one silicon atom incorporated on the iridium sublattice of IrAl at 4.4 Å below the Al/Ir-terminated (110) face by BEEF-vdW on rescaled rev-vdW-DF2 geometries (remark: the same calculation in rev-vdW-DF2 missed its lab check on pure metals) -> reaction energy ΔE for host + Si(s) → Si-substituted host + Ir(s) 3.04 eV
SiCl4 adsorbed on Si-terminated PtSi(011) (axes b < a < c) by detailed balance with unit sticking on rev-vdW-DF2 (remark: this method missed its lab check on binding energies) -> log10 k_des(200 °C) in s⁻¹ 12.2, log10 k_des(300 °C) in s⁻¹ 12.7, log10 k_des(400 °C) in s⁻¹ 13.0
an uncharged 180° domain wall in an SnS-type monolayer of SnSe, at -2% strain along the armchair axis with the other axis held, started on a row with an upper metal, two walls per 10 cells by r2SCAN+rVV10 (remark: not checked against measurements; the wall may be at a saddle, and functionals differ widely) -> domain wall energy (negative if stripe domains are favored) 31.72 meV/Å, wall width (from the steepest gradient between rows) 10.30 Å, ratio of the peak polar displacement between domain walls to that of the monodomain layer 0.95
Sn-doped t-HfO2 (P42/nmc, 12.5% Sn on cation sites), zero pressure, one Hf28Sn4O64 SQS by r2SCAN+rVV10 (remark: the tetragonal cell is distorted, and is tetragonal only on average) -> mean Born charge of tin 4.36 e, mean Born charge of hafnium 5.22 e, mean Born charge of oxygen -2.56 e
H at an interstitial site in amorphous In-Ga-Zn oxide (In:Ga:Zn = 2:2:1 at. ratio), 168-atom supercell, sample 7 by DD-PBE0 + transition-state theory with r2SCAN prefactors (remark: a learned potential made the glass; the activation energy is too high, to judge by measurements) -> Ea from an Arrhenius fit of the defect diffusivity over 100–400 °C, charge state +1 1.21 eV, common logarithm of the pre-exponential diffusion constant D₀ in cm² s⁻¹, charge state +1, 100 to 400 °C -1.4
gas-phase reaction SiF4(PMe3) → SiF4 + PMe3 by PBE0-D3(BJ) -> initial-state Si-P bond length for the ligand that is lost 2.457 Å, total Mayer-Wiberg bond order to the leaving ligand 0.51, relaxed force constant of the bond that breaks 54 N/m, Bader fragment charge of the leaving ligand before dissociation 0.17 e, bond snapping energy (electronic, unrelaxed fragments) 152 kJ/mol
an adlayer of atomic C on Al-terminated Al3Ti(110), 1.4 nm² cell by optB88-vdW//rev-vdW-DF2 (remark: not checked against measurements; the surface itself rearranges; lies above a mixture of thinner and denser layers in rev-vdW-DF2; may be far too high, as forms that rebuild the surface were set aside) -> E_f per adsorbate at 8.6 nm⁻² (average, referenced to CH4(g) and H2(g)) 1.66 eV
a-InZnO (In:Zn = 1:1), O atom (bonded to 3 Zn at 1.93 to 1.97 Å), quenched, defect-free, sample ID 1 by LAK on r2SCAN geometries (remark: such values missed their lab check; a learned potential made the glass) -> C_Q (e²qQ/h) of ¹⁷O 4.32 MHz
one N atom replacing one O atom in a-InGaZnO4, threefold O site in the pristine host, with Ga at 1.89 Å, Zn at 1.95 Å and In at 2.12 Å by DD-PBE0 (remark: a learned potential made the glass; not checked against measurements, and a related check on crystals missed; one site in one model) -> O-vacancy filling reaction energy vs. ½N2 (q_empty = 0, q_filled = -1, EF at CBM, favorable below zero) -0.62 eV, O-vacancy filling reaction energy vs. ½N2 (q_empty = +2, q_filled = -1, EF at CBM, favorable below zero) -1.47 eV
polar orthorhombic (Pca21) HfO2 with Al on 12.5% of the cation sites and Nb on 12.5% of the cation sites, stress-free, one quasi-random Hf24Al4Nb4O64 cell, single domain, axis 1 the long one and 3 along the polarization as counted from fluorite by DFT (PBEsol) (remark: not checked against measurements; uncertain, as one strain is very soft) -> piezoelectric charge coefficient (d33) -6.7 pm/V, piezoelectric charge coefficient (d31) -20.2 pm/V, piezoelectric charge coefficient (d32) -0.5 pm/V, piezoelectric charge coefficient (d15) -17.6 pm/V, piezoelectric charge coefficient (d24) 0.9 pm/V
trivalent Si (one dangling bond, neighbors Ge, O and Si) near the interface between SiO2 and (001)-oriented Si0.5Ge0.5 epitaxially strained to Si, 0.7 Å into the Si0.5Ge0.5 from interface 2, Fermi level at the VBM of Si0.5Ge0.5, against H2 molecules by DFT (r2SCAN) (remark: one site in one model; not checked against measurements) -> E_form(q = +1) with respect to the H-passivated site 1.14 eV, E_form(q = 0) with respect to the H-passivated site 1.01 eV, E_form(q = -1) with respect to the H-passivated site 1.65 eV
F at the Mo/TiN coincidence phase boundary, (110) plane of Mo against the Ti-terminated (111) plane of TiN, solute coverage 1 atom per 0.98 nm², 14:13 coincidence cell, 0.8° rotation, TiN strained 0.2% and -2.7% by DFT (PBEsol) (remark: not checked against measurements; an idealized interface, with no sites tried inside the TiN) -> segregation energy at the most stable site, relative to a substitutional site in bulk Mo (negative = favorable segregation) -2.82 eV
T-phase (P42/nmc) HfO2 (110) film with 2 layers of metal ions and vacuum on both sides, Miller indices referred to a 3.6 × 3.6 × 5.2 Å cell, clean surface, symmetry-constrained by PBEsol on r2SCAN+rVV10 geometries (remark: not checked against measurements; keeps its phase only while its symmetry is held) -> specific surface energy (mean of both faces) 2.77 J m-2, ΔE vs. bulk monoclinic (P21/c) 2378.4 meV per cation, vacuum-level difference ΔE_vac between the two sides (absolute value) 0.00 eV
an O vacancy near the interface of SiO2 on Si3N4, 2.6 Å into the amorphous SiO2 from interface 2, at a site bonded to 2 Si by hybrid DFT (HSE06) (remark: one site in one model; not converged with the cell's size; this method missed its lab check) -> effective electron correlation energy, U_eff, of the defect in charge state +1 -1.17 eV
CHCC adsorbed on Si-terminated C49-TiSi2(021) (axes a < c < b) by rev-vdW-DF2 (remark: this method missed its lab check) -> formation energy ΔEf with respect to gaseous CH4 and H2 3.89 eV
short-circuited VN(001)/PbTiO3(001)/VN(001) heterostructure with PbTiO3 in the tetragonal P4mm phase, 17 cation planes thick, ending in PbO, rock-salt VN strained to fit the film, abrupt single-domain model by r2SCAN+rVV10 (remark: not checked against measurements; the electrode is strained by up to 5.3%) -> out-of-plane lattice strain in the center of the film relative to bulk under the same in-plane strain 0.3 %